Computed values

At the RPBE level, diffusion of the pair of substitutional S and a vacancy on Si sites along the (110) twin boundary in MnP-type NiSi (remark: not checked against measurements) shows a migration energy barrier in the [001] direction of 1.74 eV, a migration energy barrier in the [1-10] direction of 1.74 eV, a minimum migration barrier over directions, relative to the bulk value of 0.38 eV and a migration barrier in the easiest direction minus the bulk's, plus the segregation energy of -0.44 eV.
According to PBE0-D3(BJ)//ωB97X-D3(BJ), the gas-phase reaction InH2(CH3) + H2 → InH3 + CH4 (remark: the same calculation in ωB97M-V missed its lab check on activation energies) has a singlet TS enthalpy relative to isolated reactants (T = 298 K) of 127.8 kJ/mol.
At the r2SCAN+rVV10 level, (0001)-oriented wurtzite Al0.67Sc0.33N between short-circuited titanium-terminated TiN(111) electrodes (8 cation planes thick, ordered alloy with zigzag chains of the rarer cation, rock-salt TiN strained to fit the film, single domain, with Si in place of all the outermost cations at its top interface, polarized away from the top interface) (remark: not checked against measurements; the electrode is strained by up to 5.6%; an interface reacted) shows a mid-film strain along the film normal, referenced to bulk with identical in-plane lattice constants of 1.2 %.
At the transition-state theory on HSE06-D3(BJ)//r2SCAN+rVV10 level, the reaction H(g) + Cl* → HCl(g) (abstraction by a radical) at a surface C atom on otherwise H-passivated diamond(001)-2×1 (next to an H-covered C atom, in-plane cell area 1.01 nm²) (remark: r2SCAN+rVV10 missed its lab check on barriers) shows a log10 of the reaction rate per free site in s⁻¹ from the gas at 1 Torr and 700 °C of 4.9, a log10 of the reaction rate per free site in s⁻¹ from the gas at 1 Torr and 900 °C of 5.1 and a log10 of the reaction rate per free site in s⁻¹ from the gas at 1 Torr and 1100 °C of 5.2.
At the optB86b-vdW on r2SCAN geometries level, a Mg_Rh center in cubic RhAl [Pm-3m, #221] (Δμi ≤ 0 and vacancy E_f ≥ 0 as the only bounds on the rich limits, no limits from other compounds) (remark: not checked against measurements) shows a Mg impurity formation energy in the Rh-rich limit, referenced to bulk Mg of 2.65 eV and a Mg impurity formation energy in the Al-rich limit, referenced to bulk Mg of 0.92 eV.
According to r2SCAN-D4/SMD//B3LYP-D4, the aqueous cleavage of the Si-N bond of Si(SiH3)3-NHSiH3 (a cluster model of silicon-rich nitride) by HF with H3O⁺ (3 extra explicit H2O, [preassociated etchant] = 1 M, associative mechanism) (remark: this method missed its lab check) has a Gibbs free energy of the reactant complex relative to the separated reactants at 25 °C of 19.7 kJ/mol, a G(TS1) − ΣG(isolated reactants) at 25 °C (Si–F bond formation and 2 H transfers) of 25.5 kJ/mol, a Gibbs free energy of the intermediate (adduct) relative to the separated reactants at 25 °C of 6.2 kJ/mol and a ΔGPC relative to isolated reactants (T = 25 °C) of -30.1 kJ/mol.
According to PBEsol ΔSCF on r2SCAN geometries, a Nb_Zr-Ge_Zr pair in monoclinic ZrO2 (charge +1, atom: Nb with 7 O at 1.92 to 2.32 Å, part of the defect) (remark: such values missed their lab check, which had only other elements) has a Nb 3d core-level shift with respect to Nb_Zr in the +1 charge state of -0.22 eV.
At the DFT-PBEsol level, a CuYP2Se6 monolayer with the CuInP2S6 prototype structure (relaxed from a polar start, dipole pointing up) (remark: not checked against measurements; another form is lower than the polar one) shows a calculated bandgap energy of 1.29 eV.
At the PBE0-D3(BJ) on a saddle from the learned potential OrbMol-v2 level, the gas-phase oxygen transfer IrH(CO)3 + N2O → IrH(O)(CO)3 + N2 (remark: not checked against measurements; DFT didn't confirm this saddle) shows an electronic energy of the singlet transition state relative to the separated reactants of 207.9 kJ/mol.
According to HSE06 on r2SCAN geometries, a Zn atom (bonded to 4 O; 3.67 Å from the defect) at an O vacancy holding one H (charge +1; as H on metal; the missing O was bonded to 1 In and 2 Zn; nearest metals Zn at 1.9 Å, In at 1.9 Å, Zn at 2.4 Å, In at 3.4 Å and In at 3.5 Å) in amorphous indium-zinc oxide (2:1 In:Zn) (remark: such values missed their lab check; a learned potential made the glass) has a C_Q (e²qQ/h) of ⁶⁷Zn of 17.9 MHz.
According to DFT (LDA), rock-salt MgO with 4 Al for Mg and 2 Mg vacancies in 16 formula units (lowest arrangement found, stress-free, space group C2/m, pseudocubic axes a ≤ b ≤ c, single domain at 0 K and fixed strain) (remark: the same calculation in r2SCAN+rVV10 missed its lab check; r2SCAN+rVV10 misses the rise in permittivity seen in real (Be,Mg)O films) has a mean static relative permittivity of 13.9, a total (electronic + ionic) dielectric constant along a of 22.2, a static permittivity in the b direction of 9.45 and a total (ionic + electronic) dielectric constant in the c direction of 9.90.
According to TASK, oxygen vacancy with 2 incorporated hydrogen atoms near the interface of amorphous La2O3 on amorphous SiO2 (0.5 Å into the a-La2O3 from interface 1) (remark: one site in one model; a metastable level in HSE06; its depth differs with its charge; the same calculation in HSE06 missed its lab check) has a thermodynamic transition level ε(+1/0) relative to the valence band maximum of amorphous La2O3 of 1.32 eV.
According to HSE06 ΔSCF on r2SCAN geometries, an O atom (of a hydroxyl; neighbours Zn at 1.97 Å (which has 5 O), Zn at 2.07 Å (5 O), Zn at 2.09 Å (5 O); H at 0.970 Å; 0.97 Å from the defect) at interstitial H (charge +1; as a hydroxyl; nearest metals Zn at 2.4 Å, Zn at 2.4 Å, Zn at 2.5 Å, Zn at 2.7 Å and In at 2.7 Å) in In-Ga-Zn oxide (amorphous, 1:1:4 metal atomic ratio) (remark: a learned potential made the glass; without the cell's charged background, about 0.2 eV higher per unit of positive charge) has a ΔEB(O 1s) with respect to the pristine-film O average of 1.06 eV.
According to DFT-r2SCAN, an In atom (bonded to 6 O; 3.42 Å from the defect) at an O vacancy (charge +2; the missing O was bonded to 1 In and 2 Ga; nearest metals Ga at 2.1 Å, Ga at 2.2 Å, In at 2.8 Å, In at 3.4 Å and In at 3.5 Å) in In-Ga-Zn oxide (amorphous, 3:1:1 metal atomic ratio) (remark: not checked against measurements; a learned potential made the glass; without the cell's charged background, about 0.2 eV higher per unit of positive charge; with the core hole its sign may differ) has an initial-state chemical shift of the In 1s binding energy from its mean in the defect-free film of 0.01 eV and an initial-state contribution to the In 1s binding energy shift, referenced to the same atom with no defect present of 0.05 eV.
According to DFT-r2SCAN, C on Al's site next to Y on Al's site in α-Al2O3 [R-3c] (in its lowest form at each charge) (remark: the supercell may bias an open shell's anisotropy; not checked against measurements) has a slope of the defect formation energy versus biaxial strain in the (001) plane (tensile positive) for charge state 0 of -222 meV/%, a strain derivative of the defect formation energy for uniaxial stress along [100] (tensile strain positive), charge state 0, minimum over defect orientations of -117 meV/% and a strain sensitivity of the defect formation energy under [100] uniaxial tensile stress, signed maximum over orientations (q = 0) of -35 meV/%.
At the DFT-PBEsol level, the band of the symmetric C-H stretch of CH3 bonded to Si (3 modes per cell) at the reacting site after the step SiMe3(NMe2) → SiMe3* + NMe2* on bare (110) facet of InP (cell area 1.5 nm²) (remark: the product may have lower forms) shows a mean length of the bonds involved in the stretch of 1.105 Å.